Computed values

## Mg8SeTe7 (Pmm2)
r2SCAN+D3(BJ)-ATM results
V/N: 32.3 Å³/atom

## platinum bismuth selenide PtBiSe (P2_13), (001) facet, film thickness 6.4 Å
DFT (r2SCAN) results
computed band gap: 0.40 eV
lab value: bulk PtBiSe (pyrite type): band gap = 0 eV (a metal, no gap)

## (11-20) Hf2TiSiC4 surface (P3m1), film thickness 5.1 Å
HISS results
remark: doubtful: it includes the strain energy of another functional's geometry
surface energy σ: 1.91 J m-2

## lanthanum palladium germanide La2Pd3Ge5 (C2/c)
DFT (r2SCAN) results
DOS within ~0.4 eV of EF: 0.336 states/eV per atom

## copper bismuth oxide Cu3BiO4 (Pm-3n), neutral interstitial hydrogen, relative to the pure elements, supercell of 32 atoms
hybrid DFT (HSE06) results
remark: doubtful: it includes the strain energy of another functional's geometry
formation energy E_f: -0.29 eV

## La4AgZn3 intermetallic (P4/mmm), palladium at the silver position, 1/4 substitution
WC results
remark: doubtful: it includes the strain energy of another functional's geometry
energy of substitution: -1.01 eV

## (11-20) CdSnAsSb surface (R3m), film thickness 6.7 Å
PET-OMat-S (machine-learned potential) results
surface energy σ: 0.39 J m-2

## MgScCu2 intermetallic (Fm-3m)
DFT (r2SCAN) results
a-axis lattice constant: 6.347 Å
theoretical density: 5.100 g/cm³
average nearest-neighbor distance: 2.748 Å
shortest interatomic distance: 2.748 Å

## (100) Mg2CdS2Se surface (Cmc2_1), film thickness 12.3 Å
DFT (LDA) results
computed smallest direct gap: 2.296 eV

## gallium aluminum nitride GaAl7N8 (Fmm2), neutral vacant aluminum site (site 2 of 4), 48 atoms per supercell
AM05 results
remark: doubtful: the moment doesn't fit the electron count, so bands are partly filled on this k-mesh
net spin magnetisation per cell: 1.403 μ_B
maximum spin magnetic moment on a single atom: 0.218 μ_B

## Y3Al intermetallic (Pm-3m), (111) facet, film thickness 10.9 Å
DFT (PBEsol) results
surface energy σ: 1.14 J m-2

## ZrTiSn intermetallic (I4/mmm)
GAM results
remark: doubtful
magnetic moment per atom: 0.00 μB/atom

## (001) perovskite SrIrO3 surface, film thickness 11.0 Å
DFT (LDA) results
electron affinity χ: 5.15 eV

## Ti3Ir2Pd intermetallic (P4/mmm), neutral titanium on the palladium site, relative to the pure elements, supercell of 24 atoms
PET-OMAD-S (machine-learned potential) results
formation energy E_f: 1.45 eV

## Y6AsBi4Sb (C2)
DFT (PBEsol) results
E_form: -1.10 eV atom⁻¹

## NaCl-type SrO
GW (G₀W₀@PBEsol) results
computed band gap: 4.92 eV
lab value: band gap = 5.8 eV

## TiZr2Ga2 intermetallic (P4/mbm)
WC results
magnetic moment per atom: 0.29 μB/atom

## CoPt2Cu4 intermetallic (Immm), (100) facet, film thickness 4.0 Å
r2SCAN+rVV10 results
work function: 4.70 eV

## BaCaSn (Pnma), (001) surface, 9.6 Å film
hybrid DFT (HSE06) results
computed smallest direct gap: 0.616 eV

## strontium copper nickel phosphide SrCuNiP2 (I-4m2)
hybrid DFT (HSE06) results
DOS within ~0.2 eV of EF: 0.237 states/eV per atom

## V3W2Al intermetallic (P4/mmm), (110) facet, film thickness 8.8 Å
hybrid DFT (HSE06) results
computed band gap: 0.00 eV

## calcium fluoride CaF2 (Fm-3m), palladium at the calcium position, 1/8 substitution
PBEsol+DMFT results
largest local d moment surviving at long times in the paramagnet: 1.882 μ_B
largest instantaneous d-electron local moment: 1.912 μ_B

## Cu2ZnSnSeTe3 (Cm)
PET-OMAD-S (machine-learned potential) results
remark: without LO-TO splitting
maximum zone-center phonon frequency (no LO-TO splitting): 203 1/cm

## strontium iridium indium germanide Sr2Ir4InGe3 (C222), copper at the germanium position (4-fold site), 1/9 substitution
DFT (r2SCAN) results
DOS within ~0.4 eV of EF: 0.377 states/eV per atom